First-principles data

| crystal | system | theory | remark | average electron speed at the Fermi level [10⁵ m/s] |
|---|---|---|---|---|
| Cu3Au-type PtCu3 | under biaxial strain of -1.2% in the (001) plane | DFT-LDA | doubtful | 5.681 |